{"formula": "IrRb3O4", "sg": "I4/mmm", "xc": "DFT-r2SCAN", "mean atoms-in-molecules (AIM) basin volume for Rb [Å^3]": 24.7, "mean atoms-in-molecules (AIM) basin volume for Ir [Å^3]": 19.9, "mean atoms-in-molecules (AIM) basin volume for O [Å^3]": 16.1}
{"formula": "Zn9Cu2Zr", "sg": "P6/mmm", "xc": "DFT-r2SCAN", "mean atoms-in-molecules (AIM) basin volume for Zr [Å^3]": 15.9, "mean atoms-in-molecules (AIM) basin volume for Cu [Å^3]": 13.3, "mean atoms-in-molecules (AIM) basin volume for Zn [Å^3]": 14.4}
{"formula": "AlZrFe2", "sg": "Pmma", "xc": "DFT-r2SCAN", "mean atoms-in-molecules (AIM) basin volume for Fe [Å^3]": 15.1, "mean atoms-in-molecules (AIM) basin volume for Zr [Å^3]": 15.8, "mean atoms-in-molecules (AIM) basin volume for Al [Å^3]": 15.9}
{"formula": "Sn5S2I6", "sg": "C2/m", "xc": "r2SCAN+rVV10", "mean atoms-in-molecules (AIM) basin volume for Sn [Å^3]": 25.1, "mean atoms-in-molecules (AIM) basin volume for S [Å^3]": 25.9, "mean atoms-in-molecules (AIM) basin volume for I [Å^3]": 44.3}
{"formula": "Rh4Cu3CaO12", "sg": "Im-3", "xc": "DFT-r2SCAN", "mean atoms-in-molecules (AIM) basin volume for Ca [Å^3]": 10.9, "mean atoms-in-molecules (AIM) basin volume for Cu [Å^3]": 9.0, "mean atoms-in-molecules (AIM) basin volume for Rh [Å^3]": 10.8, "mean atoms-in-molecules (AIM) basin volume for O [Å^3]": 10.0}
{"formula": "AuAgSc2", "sg": "Fm-3m", "xc": "DFT-r2SCAN", "mean atoms-in-molecules (AIM) basin volume for Sc [Å^3]": 11.5, "mean atoms-in-molecules (AIM) basin volume for Ag [Å^3]": 25.1, "mean atoms-in-molecules (AIM) basin volume for Au [Å^3]": 30.2}
{"formula": "Ca2Ti3O8", "sg": "C2/m", "xc": "DFT-r2SCAN", "mean atoms-in-molecules (AIM) basin volume for Ca [Å^3]": 12.3, "mean atoms-in-molecules (AIM) basin volume for Ti [Å^3]": 6.9, "mean atoms-in-molecules (AIM) basin volume for O [Å^3]": 14.3}
{"formula": "Fe2MgY6", "sg": "Immm", "xc": "DFT-r2SCAN", "mean atoms-in-molecules (AIM) basin volume for Y [Å^3]": 23.9, "mean atoms-in-molecules (AIM) basin volume for Mg [Å^3]": 37.2, "mean atoms-in-molecules (AIM) basin volume for Fe [Å^3]": 30.7}